DFT (r2SCAN) predicts that an O atom (bonded to 1 In, 1 Ga and 1 Zn; 3.20 Å from the defect) at interstitial H (charge -1; as a hydroxyl; nearest metals Zn at 2.4 Å, Ga at 2.4 Å, Zn at 2.7 Å, In at 3.1 Å and In at 3.3 Å) in amorphous InGaZnO4 (remark: not checked against measurements; a learned potential made the glass; metals trap two of the electrons, and in HSE06 such forms are almost never as stable as charge +1; includes a lasting rearrangement of the glass; without the cell's charged background, about 0.2 eV higher per unit of positive charge; with the core hole its sign may differ) has a ΔE_B(O 1s, initial state) with respect to the pristine-film O average of -0.29 eV and an initial-state contribution to the O 1s binding energy shift, referenced to the same atom with no defect present of -0.29 eV.